Computed values

Task: estimate the MS0 result for the v_Zr^0 defect in AgNi4Zr (#216) (24-atom supercell, referenced to the pure elements) (remark: doubtful: it includes the strain energy of another functional's geometry).
Answer: formation enthalpy 5.24 eV

Q: What does r2SCAN+SOC give for Mg substituting for Rh in TiRh3 (Pm-3m) (1 in 24) (remark: doubtful: it includes the strain energy of another functional's geometry)?
A: The ΔE_sub is 0.50 eV.

Task: estimate the HSE12 result for alpha-TeVO4(001) (6.0 Å thick film).
Answer: maximum local spin moment 0.798 μB

Task: estimate the r2SCAN+D4 result for the As_Ga^0 defect (site 5 of 5) in Ga8PAs7 (#25) (32-atom host supercell).
Answer: theoretical occupied-unoccupied gap 0.193 eV

Q: What does N12-SX give for a slab model of the (001) surface of Bi2GaIn6 (~8 Å thick, indexed on the ordered crystal's axes, outermost In replaced by Hg)?
A: The theoretical bandgap is 0.00 eV.

Task: estimate the MACE-MPA-0 (machine-learned potential) result for SnHfGe2O8(100) (#44) (9.8 Å thick film).
Answer: surface energy γ 0.80 J/m²

Task: estimate the r2SCAN+rVV10 result for the Va_Ti^0 defect in VTiN (#156) (27-atom supercell, referenced to the pure elements).
Answer: formation enthalpy 4.26 eV

Task: estimate the HSEsol result for the Cu_Mg defect (site 1 of 2) in SnMg2GeN4 (#7) (25% Cu doping).
Answer: theoretical occupied-unoccupied gap 1.749 eV, total spin moment m_s of the cell 1 μB and maximum local spin moment 0.662 μB

Task: estimate the rev-vdW-DF2 result for AlNiPdTi(110) (#216) (12.8 Å thick film) (remark: doubtful: it includes the strain energy of another functional's geometry).
Answer: surface energy γ 1.83 J/m²

Task: estimate the PBEsol result for a neutral Sn vacancy in Ba4SnP (P4/mmm) (24-atom cell).
Answer: density of electronic states g(E) within roughly 0.4 eV on either side of the Fermi level 0.798 states/eV per atom

Q: What does WC give for ZnPdY(10-10) (#189) (12.5 Å thick film)?
A: The density of electronic states g(E) within roughly 0.2 eV on either side of the Fermi level is 0.737 states/eV per atom.

Task: estimate the r²SCAN result for PdCsO6I(11-20) (#149) (10.3 Å thick film).
Answer: electron affinity χ 5.58 eV